Q: What does DFT-r2SCAN give for Rh1 Sb5 Zr10 (I422)?
A: The DOS at EF with SOC is 0.65 per eV per atom.